Q: What does transition-state theory on r2SCAN+rVV10 give for the reaction O-H* + RuO4 → O-RuO3(OH)* on SiO2 (amorphous, dried, strained exposed Si, 1.4 free OH/nm²) (A = 1.45 nm², P = 10 Pa) (remark: this method missed its lab check on sticking probabilities; one patch of a glass that a learned potential made; the slab has a lower form; with estimated vibrations)?
A: The log10 of the frequency factor for reaction of the adsorbed molecule in s⁻¹ at 250 °C is 12.9 and the base-10 logarithm of the unimolecular rate constant from the adsorbed state in s⁻¹ at 250 °C is -1.5.